Simulation summary

Crystal, Symmetry, Functional, Theoretical band gap [eV]
TiNb3C3 (titanium niobium carbide), R3m, HSE12s, 0.00